DFT results

At the r²SCAN level, MnFe2Si (space group Fm-3m) (-1.6% biaxial strain in the (110) plane) shows an average DOS within approximately ±0.2 eV of the Fermi level of 0.777 states/eV per atom, an average Fermi velocity of 1.633 10⁵ m/s, a spin polarization around the Fermi energy of 99.01 %, a maximum atom-resolved spin moment of 2.745 μB, a ΔE vs. the undeformed cell of 7.228 meV atom⁻¹ and an average in-plane stress (tensile positive) of -8.026 GPa.
At the HSE level, tetragonal GeSi₃TaW (space group P4mm) ((100) biaxial strain, ε = +0.8%) shows a calculated band gap of 0.00 eV.
According to r2SCAN0, rhombohedral ordered KBa₀.₅Sr₀.₅I₃ (space group R3) (biaxially strained by -1.5% in the (0001) plane, cell otherwise fixed) has a calculated E_g^dir of 6.185 eV.
According to r²SCAN, MgPd2Al (space group Fm-3m) has a bulk resistivity at room temperature of 5.4 μΩ cm.
At the HSEsol level, hexagonal AsBMg₃O₃ (space group P6₃/mmc) shows a calculated band gap of 1.45 eV.
According to r2SCAN+D3(BJ), tetragonal O₂RbSc (space group I4̄2d) (at p = 3 GPa) has a static relative permittivity of 7.8.
According to r²SCAN, monoclinic Cd₄Hg₂S₃Se₂Te (space group Cm) ((001) biaxial strain, ε = -3.6%) has an a-axis length of 21.53 Å, a unit-cell parameter b of 4.158 Å, a length of lattice vector c of 7.263 Å, a theoretical density of 6.294 g cm⁻³, a mean nearest-neighbour distance of 2.553 Å and a distance from tellurium to the closest atom in its first coordination shell of 2.747 Å.
According to r²SCAN, tetragonal La₃MgY₂ (space group P4/mmm) (-0.75% [110] uniaxial strain) (remark: doubtful: it relaxed to a cell whose proportions differ from the given one's by over 8%) has an average DOS within approximately ±0.2 eV of the Fermi level of 1.411 states/eV per atom, a ΔE vs. the undeformed cell of 0.152 meV atom⁻¹ and a uniaxial tensile stress (negative in compression) of -0.144 GPa.
At the SCAN+rVV10 level, hexagonal niobium(IV) oxide (space group P6₃/mmc) shows a heat of formation of -2.51 eV atom⁻¹. Experimentally, NbO2 (I41/a) has a formation enthalpy of -798.15 kJ/mol (298 K).
According to HSE, hexagonal N₂TeZr₂ (space group P6₃/mmc) (remark: without LO-TO splitting) has a maximum zone-center phonon frequency (no LO-TO splitting) of 630 cm^-1.
At the GGA-PBEsol level, Al2NP (space group P3m1) shows a heat of formation of -0.71 eV atom⁻¹.
At the r²SCAN level, VNb2TaC4 (space group Pmm2) (on the lattice of TiNb2TaC4) shows an average DOS within approximately ±0.2 eV of the Fermi level of 0.425 states/eV per atom.
At the r²SCAN level, tetragonal CuIr₂W (space group I4/mmm) shows a theoretical density of 18.78 g cm⁻³, a mean nearest-neighbour distance of 2.675 Å, an a-axis length of 3.913 Å, a length of lattice vector c of 7.298 Å and an average distance from the Ir site to its 12 nearest neighbors of 2.706 Å.
At the DFT-LDA level, trigonal AuPd₃Sn₂ (space group P3̄m1) shows an average DOS within approximately ±0.2 eV of the Fermi level of 0.340 states/eV per atom.
According to GGA-PBEsol, tetragonal Ni₂RhZn₃ (space group P4/mmm) has an average DOS within approximately ±0.2 eV of the Fermi level of 0.348 states/eV per atom, an arithmetic mean of the Voigt and Reuss shear moduli of 65.56 GPa, a Hill-averaged Young's modulus of 175.5 GPa, a c11 of 210.6 GPa, a c12 of 177.2 GPa and a c13 of 151.7 GPa.
At the HSE level, tetragonal N₂OTi₂ (space group I4/mmm) (keeping the Zr₂N₂O lattice) shows a calculated band gap of 1.83 eV.
At the DFT-LDA level, orthorhombic ordered PbGe₀.₂₅Sn₀.₇₅ (space group Cmm2) (+1.2% [001] uniaxial strain) shows an atomic volume of 35.6 Å³ per atom.
According to AM05, tetragonal Ag₅Al (space group P4/mmm) (at p = 6 GPa) has an average DOS within approximately ±0.2 eV of the Fermi level of 0.276 states/eV per atom.
According to GGA-PBEsol, rhombohedral PbSe₂Sr (space group R3̄m) has a calculated E_g^dir of 1.369 eV.
According to r²SCAN, HfZrCN (space group I41md) has an atomic volume of 12.3 Å³ per atom.
At the PBEsol on HSE06 bands + spin-orbit coupling level, tetragonal cadmium germanium nitride (space group I4̄2d) ((001) biaxial strain, ε = +1.6%) shows an electron mobility (directional average, 300 K) of 817.5 cm²/Vs, an average electron mobility in the strained plane at room temperature of 842.6 cm²/Vs, a μ_e at room temperature (⊥ strained plane) of 767.3 cm²/Vs, an orientation-averaged mobility of holes at room temperature of 46.06 cm²/Vs, a hole mobility at room temperature averaged over directions in the strained plane of 34.85 cm²/Vs and a 300 K hole mobility in the direction normal to the strained plane of 68.48 cm²/Vs.
At the Stillinger-Weber (force field) level, orthorhombic ordered Hg₀.₂Cd₀.₈Se₀.₈Te₀.₂ (space group Imm2) shows an arithmetic mean of the Voigt and Reuss shear moduli of 25.21 GPa, a Hill-averaged Young's modulus of 64.75 GPa, a polycrystalline Poisson's ratio ν (Hill average) of 0.284, a longitudinal wave velocity of the polycrystalline aggregate of 3.652 km/s, a transverse wave speed c_T in a polycrystalline solid of 2.005 km/s and a θ_D^el of 216.7 K.
According to PET-OMat-S (machine-learned potential), tetragonal BaCuGe₃ (space group I4mm) has an arithmetic mean of the Voigt and Reuss shear moduli of 28.27 GPa, a Hill-averaged Young's modulus of 73.04 GPa, a c11 of 85.38 GPa, a c12 of 52.97 GPa, a c13 of 40.48 GPa and a c33 of 87.72 GPa.
According to evGW0@r2SCAN, trigonal ordered TlGaS₁.₅Te₀.₅ (space group P3m1) has a calculated E_g^dir of 0.757 eV.